- Hf8Ti2FeSb5 in I422: DFT (r2SCAN) Vzz(Hf) -13.6 ×10²¹ V/m², EFG asymmetry parameter η at the Hf site 0.51, magnitude of the Hf quadrupole coupling constant 1109 MHz, highest Hf NQR frequency 231 MHz, Vzz(Ti) -3.53 ×10²¹ V/m², EFG asymmetry parameter η at the Ti site 0.05
- Zr6P2S in C2/m: DFT (r2SCAN) average imaginary part of the interband relative permittivity (800–2500 nm) 36
- GaMn3Ti4 in Pmmm: DFT (r2SCAN) ρλ along the worst axis 18.1 ×10⁻¹⁶ Ω m², transport spin polarisation -1 %
- Ca2CuIn3 in Pmm2: DFT (r2SCAN) interband part of Im ε(ω) at a photon energy of 0.5 eV 24, interband part of Im ε(ω) at a photon energy of 0.75 eV 21, interband part of Im ε(ω) at a photon energy of 1 eV 13, interband part of Im ε(ω) at a photon energy of 1.25 eV 12, interband part of Im ε(ω) at a photon energy of 1.5 eV 23, interband part of Im ε(ω) at a photon energy of 2 eV 19